Calculated properties

## •N=Si2 center near the Si3N4 interface with polar Al0.25Ga0.75N surfaces, 3.3 Å into the amorphous Si3N4 from interface 2, the N face, (000-1), of Al0.25Ga0.75N against Si3N4, total charge 0, reaction: N• + H2 → N-H + H
HSE06 hybrid DFT results
remark: one path at one site in one model; the released atom ends up bonded, not free; an end point may not be fully relaxed; the path dips below its end; not checked against measurements
formation energy of the final state from the neutral dangling bond and gas-phase H2: -0.92 eV

## a Si dangling bond (backed by three O) near the interface of SiO2 on Si(110), 4.3 Å into the amorphous SiO2 from interface 2, total charge 0, reaction: Si• + H2 → Si-H + H
r2SCAN+rVV10 results
remark: one path at one site in one model; the products have a lower arrangement; the same calculation in HSE06 missed its lab check
formation energy of the final state from the neutral dangling bond and gas-phase H2: 0.39 eV